{"formula": "CuTi2Ge", "sg": "P4/mmm, tetragonal", "case": "(001) biaxial strain, ε∥ = +1%, ε⊥ = 0", "xc": "DFT-PBEsol", "lowest zone-centre optic mode frequency (negative when imaginary) [cm⁻¹]": 112.4}